Simulation summary

AgIn5Se4S4 (space group P-42m) (at 300 K) was studied in r²SCAN+rVV10, where its lattice thermal conductivity (a) equals 2.2 W/(m K), its lattice thermal conductivity (b) equals 2.2 W/(m K) and its lattice thermal conductivity (c) equals 0.93 W/(m K).
Within r²SCAN, zircon gadolinium orthovanadate (at 300 K) is found to have a lattice thermal conductivity of 8.1 W/(m K), an isotopically pure lattice thermal conductivity of 8.1 W/(m K), a lattice thermal conductivity in 100 nm grains of 5.4 W/(m K), a lattice thermal diffusivity of 3.6 mm²/s, an isochoric heat capacity of 2.26 MJ/(m³ K) and a heat capacity weighted anharmonic linewidth percent of frequency of 2.0. In experiments on GdVO4 (I41/amd), the thermal conductivity is 9.63 W/(m K) (zircon, single crystal, along a, 300 K, 1.3 at% Nd).
ordered In0.25Ga0.75N (space group P3m1) (at 600 K) was studied in r²SCAN, where its lattice thermal conductivity equals 37 W/(m K), its isotopically pure lattice thermal conductivity equals 39 W/(m K), its lattice thermal conductivity in 100 nm grains equals 19 W/(m K), its lattice thermal diffusivity equals 12 mm²/s, its isochoric heat capacity equals 3.05 MJ/(m³ K) and its heat capacity weighted anharmonic linewidth percent of frequency equals 0.73.
Within r²SCAN+rVV10, Th3As4 (space group I-43d) (at 300 K) is found to have a lattice thermal conductivity of 3.8 W/(m K), an isotopically pure lattice thermal conductivity of 3.8 W/(m K), a lattice thermal conductivity in 100 nm grains of 2.6 W/(m K), a lattice thermal diffusivity of 2.4 mm²/s, an isochoric heat capacity of 1.60 MJ/(m³ K) and a heat capacity weighted anharmonic linewidth percent of frequency of 0.62. When it is measured, the thermal conductivity is 5.44 W/(m K).
Within r²SCAN, BaSr3Sn2 (space group Pmc21) (at 300 K) is found to have a lattice thermal conductivity of 0.84 W/(m K), an isotopically pure lattice thermal conductivity of 0.85 W/(m K), a lattice thermal conductivity in 100 nm grains of 0.69 W/(m K), a lattice thermal diffusivity of 0.82 mm²/s, an isochoric heat capacity of 1.02 MJ/(m³ K) and a heat capacity weighted anharmonic linewidth percent of frequency of 2.0.
CoRu7 (space group P-6m2) (at 300 K) was studied in r²SCAN (remark: metallic, and in good metals electrons carry most of the heat; the lattice part leaves out scattering by electrons, so may be too high), where its lattice thermal conductivity equals 20 W/(m K), its isotopically pure lattice thermal conductivity equals 26 W/(m K), its lattice thermal conductivity in 100 nm grains equals 15 W/(m K), its lattice thermal diffusivity equals 6.9 mm²/s, its isochoric heat capacity equals 2.92 MJ/(m³ K) and its heat capacity weighted anharmonic linewidth percent of frequency equals 0.29.
In4GeS3 (space group I4/mmm) (at 300 K) was studied in r²SCAN (remark: metallic, and in good metals electrons carry most of the heat; the lattice part leaves out scattering by electrons, so may be too high), where its lattice thermal conductivity equals 1.8 W/(m K), its isotopically pure lattice thermal conductivity equals 1.8 W/(m K), its lattice thermal conductivity in 100 nm grains equals 1.4 W/(m K), its lattice thermal diffusivity equals 0.98 mm²/s, its isochoric heat capacity equals 1.81 MJ/(m³ K) and its heat capacity weighted anharmonic linewidth percent of frequency equals 6.9.
Within r²SCAN, Al5As2PSe3 (space group Pmm2) (at 600 K) is found to have a lattice thermal conductivity (a) of 9.2 W/(m K), a lattice thermal conductivity (b) of 4.6 W/(m K) and a lattice thermal conductivity (c) of 5.1 W/(m K).